DFT results

crystal, symmetry, system, theory, remark, result
fluorite-type PtSn2, Fm-3m, -, WC, -, mean density of states in a window of roughly ±0.2 eV centred on EF 0.356 states/eV per atom; mean Fermi velocity ⟨vF⟩ 8.765 10⁵ m/s
MnAlB, C2/m, -, LDA, -, mean density of states in a window of roughly ±0.2 eV centred on EF 0.241 states/eV per atom
FePd2Cu intermetallic, P4/mmm, -, optPBE-vdW, -, mean density of states in a window of roughly ±0.2 eV centred on EF 0.729 states/eV per atom; mean Fermi velocity ⟨vF⟩ 3.987 10⁵ m/s; spin polarization near the Fermi level -58.09 %; maximum local spin moment 2.995 μ_B
La2IrAg intermetallic, R-3m, -, r²SCAN+SOC, doubtful, mean density of states in a window of roughly ±0.2 eV centred on EF 0.359 states/eV per atom
HfNiAl intermetallic, P-62m, "(10-10)-oriented surface, 17.7 Å slab", PBEsol, -, mean density of states in a window of roughly ±0.2 eV centred on EF 0.534 states/eV per atom
Ti5V3C2N2 (010) surface, Cm, 6.8 Å slab, LDA, -, mean density of states in a window of roughly ±0.2 eV centred on EF 0.958 states/eV per atom; spin polarization near the Fermi level 6.29 %
Ir2PtNiAl4 intermetallic, P4mm, "(110)-oriented surface, 4.2 Å slab", PBEsol, -, mean density of states in a window of roughly ±0.2 eV centred on EF 0.607 states/eV per atom
Ni2AuGa intermetallic, Pmma, "(100)-oriented surface, 8.9 Å slab", HSEsol, -, mean density of states in a window of roughly ±0.2 eV centred on EF 0.387 states/eV per atom